DFT results

Ti2AsSe6 (space group C2/m) | r²SCAN+rVV10 | interband ε2 averaged over 800–2500 nm 16
MgPd2Zn (space group P4/mmm) | r2SCAN meta-GGA | interband ε2 averaged over 800–2500 nm 25
hexagonal TlZnNd (space group P6₃/mmc, no. 194) | r2SCAN meta-GGA | interband ε2 averaged over 800–2500 nm 35
tetragonal PaLiAsO (space group P4/nmm, no. 129) | r2SCAN meta-GGA | interband ε2 averaged over 800–2500 nm 10
tetragonal Ga₂FeTi (space group P4/mmm, no. 123) | r2SCAN meta-GGA | interband ε2 averaged over 800–2500 nm 41
rhombohedral Ir₃SrGe₇ (space group R3̄c, no. 167) | r2SCAN meta-GGA | interband ε2 averaged over 800–2500 nm 20
tetragonal Nb₄ScC₄ (space group I4/m, no. 87) | r2SCAN meta-GGA | interband ε2 averaged over 800–2500 nm 37
tetragonal InPd₃Sr₂As₄ (space group P4̄m2, no. 115) | r2SCAN meta-GGA | interband ε2 averaged over 800–2500 nm 24
rhombohedral AuSc₂Se (space group R3̄m, no. 166) | r2SCAN meta-GGA | interband ε2 averaged over 800–2500 nm 22
hexagonal Bi₂NiZr₃Hf₃ (space group P6̄2m, no. 189) | r2SCAN meta-GGA | interband ε2 averaged over 800–2500 nm 29
tetragonal RuPrSi (space group P4/nmm, no. 129) | r2SCAN meta-GGA | interband ε2 averaged over 800–2500 nm 21
WFe2Ni2 (space group C2/m) | r2SCAN meta-GGA | interband ε2 averaged over 800–2500 nm 51
orthorhombic Ni₃Ho₂Si₅ (space group Ibam, no. 72) | r2SCAN meta-GGA | interband ε2 averaged over 800–2500 nm 36
tetragonal Ga₄Rh₅Ti (space group P4/mmm, no. 123) | r2SCAN meta-GGA | interband ε2 averaged over 800–2500 nm 33
tetragonal GaZn₂Fe₅ (space group I4/mmm, no. 139) | r2SCAN meta-GGA | interband ε2 averaged over 800–2500 nm 51
MgPd15Sb4 (space group P4/mmm) | r2SCAN meta-GGA | interband ε2 averaged over 800–2500 nm 40
Ti2NbGa (space group P4/mmm) | r2SCAN meta-GGA | interband ε2 averaged over 800–2500 nm 40
tetragonal ZnTa₄Ge (space group P4/mcc, no. 124) | r2SCAN meta-GGA | interband ε2 averaged over 800–2500 nm 28
Sc6Ge5 (space group Ibam) | r2SCAN meta-GGA | interband ε2 averaged over 800–2500 nm 28
orthorhombic Zn₆Pd₅ (space group Immm, no. 71) | r2SCAN meta-GGA | interband ε2 averaged over 800–2500 nm 37
tetragonal AlGa₂Y (space group P4/mmm, no. 123) | r2SCAN meta-GGA | interband ε2 averaged over 800–2500 nm 21
K4IrH6 (space group Im-3m) | r2SCAN meta-GGA | interband ε2 averaged over 800–2500 nm 2.5
orthorhombic Ni₂VP₃ (space group Pmc2₁, no. 26) | r2SCAN meta-GGA | interband ε2 averaged over 800–2500 nm 34
tetragonal ScSrAs (space group P4/nmm, no. 129) | r²SCAN+rVV10 | interband ε2 averaged over 800–2500 nm 12
hexagonal AlZrPd₂ (space group P6₃/mmc, no. 194) | r2SCAN meta-GGA | interband ε2 averaged over 800–2500 nm 20
tetragonal Ga₇ZnCa₂ (space group P4̄m2, no. 115) | r2SCAN meta-GGA | interband ε2 averaged over 800–2500 nm 19
monoclinic PdRh₃Zr₄ (space group Pm, no. 6) | r2SCAN meta-GGA | interband ε2 averaged over 800–2500 nm 37
orthorhombic AlZnAuNb (space group Pmmm, no. 47) | r2SCAN meta-GGA | interband ε2 averaged over 800–2500 nm 20
rhombohedral Ge₂Te₃ (space group R3̄m, no. 166) | r²SCAN+rVV10 | interband ε2 averaged over 800–2500 nm 26
Hf2NiGe2 (space group C2/m) | r2SCAN meta-GGA | interband ε2 averaged over 800–2500 nm 31
TiMnPt2 (space group P4/mmm) | r2SCAN meta-GGA | interband ε2 averaged over 800–2500 nm 20
orthorhombic PdNi₄ (space group Immm, no. 71) | r2SCAN meta-GGA | interband ε2 averaged over 800–2500 nm 39